Simulation summary

We ran r²SCAN+rVV10 on Sn5TeSe5 [C2/m] and found that its states at the Fermi level per eV per atom of its element (Sn 5s) is 0.24, its states at the Fermi level per eV per atom of its element (Sn 5p) is 0.13, its states at the Fermi level per eV per atom of its element (Te 5s) is 0.018, its states at the Fermi level per eV per atom of its element (Te 5p) is 0.55 and its states at the Fermi level per eV per atom of its element (Se 4p) is 0.40.